C49 HfSi2 in Cmcm, (001) surface, 5.5 Å film
functional: PBEsol
density of states within about 0.2 eV of the Fermi energy: 0.444 states/eV per atom

CuZr2 in C2/m, (110) surface, 12.0 Å film
functional: r2SCAN+D3(BJ)-ATM
density of states within about 0.2 eV of the Fermi energy: 1.009 states/eV per atom

VSn2S2Se4 in C2/m
functional: PBE+D3(BJ)
density of states within about 0.2 eV of the Fermi energy: 0.567 states/eV per atom
degree of spin polarisation around E_F: 60.95 %
largest on-site spin moment: 1.156 μ_B

CrB-type ZrNi (001), 10.2 Å film
functional: PBE
density of states within about 0.2 eV of the Fermi energy: 0.901 states/eV per atom

HfTiN in Pmn21, (100) surface, 4.7 Å film
functional: PBE
density of states within about 0.2 eV of the Fermi energy: 1.020 states/eV per atom

half-Heusler LuPtBi (110), 11.8 Å film
functional: PBE
density of states within about 0.2 eV of the Fermi energy: 0.192 states/eV per atom

LiAg2Ga in Fm-3m, (110) surface, 4.5 Å film
functional: PBE
remark: doubtful
density of states within about 0.2 eV of the Fermi energy: 0.380 states/eV per atom

LaNiC2, slab model of the (010) surface, about 9 Å thick (on the ordered crystal's own axes), with Si for the outermost C
functional: PBE
density of states within about 0.2 eV of the Fermi energy: 0.585 states/eV per atom
degree of spin polarisation around E_F: -1.87 %
largest on-site spin moment: 0.063 μ_B

HfVGe (001) in I4/mmm, 14.4 Å film
functional: PBE
density of states within about 0.2 eV of the Fermi energy: 0.665 states/eV per atom

CuBi2 (101) in I4/mcm, 8.8 Å film
functional: PBE
remark: doubtful
density of states within about 0.2 eV of the Fermi energy: 0.503 states/eV per atom

L10 NiZn in P4/mmm
functional: PBE
density of states within about 0.2 eV of the Fermi energy: 0.313 states/eV per atom

RhCo, slab model of the (100) surface, about 8 Å thick ({0001} on the underlying hexagonal axes), with Ru for the outermost Co
functional: r2SCAN
density of states within about 0.2 eV of the Fermi energy: 1.233 states/eV per atom
degree of spin polarisation around E_F: 2.87 %
largest on-site spin moment: 2.079 μ_B

VCl3 in R-3, free-standing 2D crystal, 2 layers
functional: PBE+D3(BJ)
density of states within about 0.2 eV of the Fermi energy: 0.965 states/eV per atom
degree of spin polarisation around E_F: 100 %
largest on-site spin moment: 1.851 μ_B

SrZn2N2 in P2/m
functional: PBEsol
density of states within about 0.2 eV of the Fermi energy: 0.209 states/eV per atom

Fe2Co in Fmmm
functional: PW91
density of states within about 0.2 eV of the Fermi energy: 0.678 states/eV per atom
mean Fermi velocity ⟨v_F⟩: 3.854 10⁵ m/s
degree of spin polarisation around E_F: -35.07 %
largest on-site spin moment: 2.558 μ_B

ordered Ge0.5SiSn0.5C (100) in Imm2, 4.7 Å film
functional: PBEsol
density of states within about 0.2 eV of the Fermi energy: 0.356 states/eV per atom

Mn2GaSi in Pmn2_1
functional: LDA
density of states within about 0.2 eV of the Fermi energy: 0.944 states/eV per atom
degree of spin polarisation around E_F: -32.16 %
largest on-site spin moment: 2.137 μ_B

GeAlAsSe in P4/mmm
functional: optB88-vdW
density of states within about 0.2 eV of the Fermi energy: 0.228 states/eV per atom

MnAs (100) in Pnma, 10.8 Å film
functional: PBE
density of states within about 0.2 eV of the Fermi energy: 0.543 states/eV per atom
degree of spin polarisation around E_F: -28.79 %
largest on-site spin moment: 3.147 μ_B

rutile VO2 (001), 4.2 Å film
functional: vdW-DF
density of states within about 0.2 eV of the Fermi energy: 0.310 states/eV per atom
degree of spin polarisation around E_F: 97.45 %
largest on-site spin moment: 0.885 μ_B

AlSb in R-3m
functional: LDA
density of states within about 0.2 eV of the Fermi energy: 0.433 states/eV per atom
mean Fermi velocity ⟨v_F⟩: 11.00 10⁵ m/s

TaSiAs (100) in P4/nmm, 7.0 Å film
functional: PBEsol
density of states within about 0.2 eV of the Fermi energy: 0.639 states/eV per atom

CoCu in P-6m2
functional: PBEsol
density of states within about 0.2 eV of the Fermi energy: 1.052 states/eV per atom
mean Fermi velocity ⟨v_F⟩: 3.106 10⁵ m/s
degree of spin polarisation around E_F: -67.72 %
largest on-site spin moment: 1.618 μ_B
Voigt–Reuss–Hill shear modulus: 74.03 GPa
E_Hill: 197.8 GPa

Ta2Se (100) in P4/nmm, 8.4 Å film
functional: PBEsol
density of states within about 0.2 eV of the Fermi energy: 0.965 states/eV per atom